{"compound": "B2AsN", "space_group": "P-4m2", "method": "SCAN", "energy of mixing from BN and BAs in the F-43m structure [meV/atom]": 755.1}